{"compound": "orthorhombic GeSnSiN4", "space_group": "I212121", "method": "DFT (PBE)", "remark": "doubtful: it includes the strain energy of another functional's geometry", "ΔH_mix relative to GeSi2N4 (I-42d) and GeSn2N4 (I-42d) [meV/atom]": 11.16}